r²SCAN run on Pt2NiSi6 in Immm, #71 finished: bulk modulus = 164 GPa
r2SCAN+rVV10 run on La4Si2PO8Cl in P21/m finished: bulk modulus = 89 GPa